Calculated properties

At the r²SCAN level, CoNb2Si2 (space group Immm, orthorhombic) shows a quadrupole coupling size (Co) of 41.2 MHz, a highest NQR line (Co) of 8.76 MHz, a field gradient Vzz (Si) of 3.00 ×10²¹ V/m² and a field gradient's asymmetry (Si) of 0.50. According to r²SCAN, Ba3Ir2O7 (space group I4/mmm, tetragonal) has a permittivity at 633 nm (ε1) of 4.6 and a permittivity at 633 nm (ε2) of 0.60.